Task: estimate the LDA result for the potassium cobalt selenide KCo$_2$Se$_2$ (I4/mmm, no. 139).
Answer: magnetic moment per atom 0.28 μB per atom